r2SCAN meta-GGA run on GdLa2O3 [P-3m1], (10-10) surface, 6.1 Å film finished: work function = 3.2 eV
DFT-LDA run on Fe₂Ga₂S₅ [P6₃/mmc], ultrathin sheet, number of layers: 1 (remark: not the ground state) finished: work function = 4.3 eV